Calculated properties

formula & case & method & remark & quadrupole coupling C_Q of ⁶⁷Zn [MHz] & field-gradient asymmetry η \\
\hline
low-density amorphous InGaZnO$_{4}$ (4.75 g/cm³) & Zn atom (bonded to 4 O; 2.86 Å from the defect) at interstitial H (charge -1; as a hydroxyl; nearest metals Zn at 2.6 Å, In at 2.8 Å, In at 2.8 Å, Zn at 2.9 Å and Zn at 3.1 Å) & DFT (r2SCAN) & such values missed their lab check; a learned potential made the glass; it may ionize in a larger cell; metals trap two of the electrons, and in HSE06 such forms are almost never as stable as charge +1 & 20.0 & 0.82 \\